First-principles data

[HSE06 hybrid DFT] CaSO (Imm2): density = 2.659 g/cm³, mean distance to the nearest neighbour = 1.877 Å, mean distance from O to its nearest neighbour = 1.668 Å, mean distance from S to its nearest neighbour = 1.668 Å
[SCAN+rVV10] AgBS2, (100)-oriented film, ~13 Å thick, indexed on the ordered crystal's axes, outermost S replaced by Se: theoretical band gap = 1.6 eV
[v2-sregTM] Cu3Au-type NbIr3, In substituting for Ir, site fraction 1/24: density of states within about 0.4 eV of the Fermi level = 0.408 states/eV per atom
[PBEsol+SOC] GdPdBi (F-43m, #216): density of states within about 0.2 eV of the Fermi level = 0.945 states/eV per atom, largest spin moment on one atom = 6.759 μB, largest orbital moment on one atom, in size = 0.072 μB